First-principles data

Within DFT (r2SCAN), CaPd4Ga8 (I4/mmm) is found to have an ε2 at 0.5 eV excluding the intraband (Drude) term of 74, an ε2 at 0.75 eV excluding the intraband (Drude) term of 55, an ε2 at 1 eV excluding the intraband (Drude) term of 41, an ε2 at 1.25 eV excluding the intraband (Drude) term of 31, an ε2 at 1.5 eV excluding the intraband (Drude) term of 28 and an ε2 at 2 eV excluding the intraband (Drude) term of 24.
Within r2SCAN+rVV10, Cl6 Cs2 Hg1 In2 (P1̄, No. 2) is found to have an energy above hull (E_hull) of 119 meV/atom, an energy of cohesion of 2.94 eV/atom, a density ρ of 3.61 g/cc and an energy of formation including the spin-orbit interaction of -1.523 eV/atom.